When ordered Hf₀.₃₇₅Ti₀.₆₂₅N (Pmmm) is calculated with PBE, the volume per atom is 10.5 A^3/atom.

When alpha-quartz SiO2 (P3121) (-3% biaxial strain in the (0001) plane) is calculated with PET-OMat-S (machine-learned potential), the strain energy E_s is 7.265 meV per atom and the average in-plane stress (σ_xx + σ_yy)/2 (tensile > 0) is -2.994 GPa.

When YGe2GaSe5 (P3m1) is calculated with HSE06, the theoretical band gap is 0.49 eV.

We ran PBEsol on NaYAsBr (P4/mmm) (-1% (001) biaxial strain) and found that its unit cell dimension a is 4.003 Å, its c lattice constant is 5.995 Å, its D_calc is 4.610 g/cc, its average nearest-neighbor distance ⟨d_NN⟩ is 2.831 Å, its minimum distance from Na to its nearest neighbors is 2.831 Å and its longest Na bond length in the first coordination shell is 2.997 Å.